compound; space group; system; theory; remark; result
Al₇BN₈; Cm, monoclinic; Ta_{Al} center, ordered-alloy cell, site 4b, N coordination number 4, mean interatomic distance to these N atoms 1.90 Å; DD-RSH-CAM; -; "Ta–N nearest-neighbour bond length for charge +2 1.86 Å; Ta off-site displacement, q = +2 0.12 Å; Ta–N nearest-neighbour bond length for charge +1 1.97 Å; Ta off-site displacement, q = +1 0.13 Å; Ta–N nearest-neighbour bond length for charge 0 1.96 Å; Ta off-site displacement, q = 0 0.14 Å"
InAl7N8; Cm; Ta on Al's site, an ordered alloy, on the 4b site with 4 N neighbours at a mean 1.90 Å; HSE06; -; "Ta–N nearest-neighbour bond length for charge +2 1.92 Å; Ta off-site displacement, q = +2 0.06 Å; Ta–N nearest-neighbour bond length for charge +1 1.96 Å; Ta off-site displacement, q = +1 0.19 Å; Ta–N nearest-neighbour bond length for charge 0 2.05 Å; Ta off-site displacement, q = 0 0.25 Å"
β-Si₃N₄; P6₃/m, hexagonal; Ta_{Si} center; r²SCAN; this charge state isn't settled; "Ta–N nearest-neighbour bond length for charge +1 1.92 Å; Ta off-site displacement, q = +1 0.13 Å; Ta–N nearest-neighbour bond length for charge 0 1.95 Å; Ta off-site displacement, q = 0 0.25 Å; Ta–N nearest-neighbour bond length for charge -1 1.94 Å; Ta off-site displacement, q = -1 0.36 Å"
hexagonal GaN; -; Taᵢ center; HSE06; -; "Ta–N nearest-neighbour bond length for charge +5 1.86 Å; Ta–N nearest-neighbour bond length for charge +1 2.00 Å"
ordered Ga₀.₁₂₅Al₀.₈₇₅N; Cm, monoclinic; Ta_{Al} center, ordered-alloy cell, site 4b, N coordination number 4, mean interatomic distance to these N atoms 1.89 Å; HSE06; -; "Ta–N nearest-neighbour bond length for charge -1 1.93 Å; Ta off-site displacement, q = -1 0.32 Å"
h-BN; P63/mmc; Ta on B's site; r²SCAN+rVV10; -; "Ta–N nearest-neighbour bond length for charge +2 1.87 Å; Ta off-site displacement, q = +2 1.10 Å; Ta–N nearest-neighbour bond length for charge +1 1.91 Å; Ta off-site displacement, q = +1 1.22 Å; Ta–N nearest-neighbour bond length for charge 0 1.96 Å; Ta off-site displacement, q = 0 1.32 Å"
YAl3N4; Cm; Ta on Al's site, an ordered alloy, on the 2a site with 4 N neighbours at a mean 1.95 Å; HSE06; -; "Ta–N nearest-neighbour bond length for charge -1 1.93 Å; Ta off-site displacement, q = -1 0.34 Å"